Calculated properties

Ge1 Zn2 (Fm-3m, no. 225)
functional: r²SCAN
cell volume per atom: 17.6 Å^3/atom